formula & space group & theory & heat of formation [eV per atom] \\
\hline
Sr$_3$OS$_2$ & P-3m1 & r2SCAN meta-GGA & -2.53 \\
NiRhAs4 & P21/c & r2SCAN meta-GGA & -0.34 \\
IrZnBi & I4/mmm & r2SCAN meta-GGA & -0.04 \\
Co$_3$RhGa$_4$ & Pmmm & r2SCAN meta-GGA & -0.31 \\